compound & system & functional & remark & result \\
\hline
the reaction MoOCl4* → MoCl4* + O* on Si-terminated Mo3Si(110) precovered with 14.8 H per nm² & 1.35 nm² cell & harmonic transition-state theory on rev-vdW-DF2 & this method missed its lab check on clean surfaces' barriers; the layer rearranges into a higher form than its reference, and a lower one may exist; it may split as it lands; the saddle has no imaginary mode on a rigid slab; the saddle is mainly another motion than the bond's breaking; may be too fast, as any rise to the separated fragments isn't counted & log10 of the forward rate constant in s⁻¹ (200 °C) 4.8; log10 of the forward rate constant in s⁻¹ (300 °C) 6.1; log10 of the forward rate constant in s⁻¹ (400 °C) 7.1 \\
O interstitial near the a-Al2O3/β-Ga2O3(-201) interface & 4.2 Å into the β-Ga2O3 from interface 1, bonded to 2 O at charge +2, bonded to 3 Ga at charge -2, Fermi level at the VBM of β-Ga2O3, against O2 molecules & hybrid DFT (HSE06) & one site in one model; its depth differs with its charge; not checked against measurements & formation energy (charge +1) 0.86 eV \\
bare amorphous HfO2 & O atom (bonded to H and C, and to Hf of the surface; donating an H bond to O) of intact adsorbed EtOH, coverage 0.84 per nm² & PBEsol ΔSCF on r2SCAN+rVV10 geometries & its lab check passed, but had no case like this; one small patch, and a learned potential made the glass; at best metastable, as a reacted form is lower & core-level O 1s binding energy (from the vacuum level of the adsorbate-free surface, calibrated to one measured line) 537.92 eV; core-level O 1s binding-energy shift (relative to the substrate's own line) 2.15 eV \\
MgO(111) with a bridging OH density of 13.1 nm⁻² & band of the O-H stretch of weakly hydrogen-bonded OH bonded to Hf and three Mg (the lower in wavenumber of 2 such; one mode per cell) at the reacting site after the step O-H* + Hf(NMe2)4 → O-Hf(NMe2)3* + HNMe2, 0.9 nm² surface cell & rev-vdW-DF2 & the product may have lower forms & mean length of the stretching bonds 0.976 Å \\